DFT results

Formula; Space group; Functional; Remark; Formation enthalpy [eV/atom]
cubic KBaP; #216; SCAN; -; -0.86
orthorhombic Ba₂SnSeS₆; #31; GGA-PBEsol; -; -0.98
U2Fe2Ga; P4/mbm; PET-OMat-S (machine-learned potential); -; -0.22
triclinic Mn₃Fe₆Ni₄Pd₂; #2; PET-OMat-S (machine-learned potential); -; 0.04
orthorhombic SrPtO₃; #63; r²SCAN; -; -1.75
triclinic Na₄In₄As₃P; #1; r²SCAN; -; -0.48
BaSrGa2H10; Imm2; SevenNet-l3i5 (machine-learned potential); -; -0.20
KRuO3; R-3; SevenNet-l3i5 (machine-learned potential); -; -1.21
orthorhombic In₆AlPSb₆; #44; r²SCAN; -; -0.25
orthorhombic Ba₂Ti₂O₅; #47; MACE-MPA-0 (machine-learned potential); -; -2.98
cubic AuGeSb; #216; HSE; -; 0.12
trigonal TiPtS₄; #164; rev-vdW-DF2; -; -0.96
tetragonal PtPd₂Tl; #123; HSE; doubtful: it includes the strain energy of another functional's geometry; -0.30
monoclinic LaZr₇Si₈; #8; r²SCAN; -; -0.87
tetragonal TaRh; #129; rSCAN; doubtful: it includes the strain energy of another functional's geometry; -0.45
monoclinic AgBi₂F₈; #12; mBEEF; doubtful: it includes the strain energy of another functional's geometry; -2.13
rhombohedral CO₂; #167; HSE; doubtful: it includes the strain energy of another functional's geometry; -1.33
tetragonal La₃ZnN; #123; SCAN+rVV10; -; -0.81
orthorhombic HfGe₂SiO₈; #59; MACE-MPA-0 (machine-learned potential); -; -2.43
AgAuZnSiS4; I-4; r²SCAN; -; -0.50
rhombohedral BiInSe₂Te; #166; r2SCAN+D3(BJ); -; -0.44
trigonal SrMg₂Te₃; #164; LDA; doubtful: it includes the strain energy of another functional's geometry; -1.11
rhombohedral TiTa₂VC₃; #160; r²SCAN; -; -0.70
trigonal Mo₇RhNi₂; #156; PET-OMat-S (machine-learned potential); -; 0.21
tetragonal Hf₂Sn; #140; PET-OMAD-S (machine-learned potential); -; -0.37
cubic Y₃Cr₅O₁₂; #230; GGA-PBEsol; -; -2.47
tetragonal Tl₂FeSnTe₄; #121; MACE-MPA-0 (machine-learned potential); -; -0.17
rhombohedral W₆Os₇; #166; GGA-PBEsol; -; 0.21
tetragonal BeHg₃Te₄; #115; GGA-PBEsol; -; -0.15
tetragonal SrPbCr₂O₈; #119; r²SCAN; -; -2.15
monoclinic VMo₃SSe₇; #6; GGA-PBEsol; doubtful: it includes the strain energy of another functional's geometry; -0.74
monoclinic C₃H₉Br₂ITe; #15; GGA-PBEsol; -; -0.22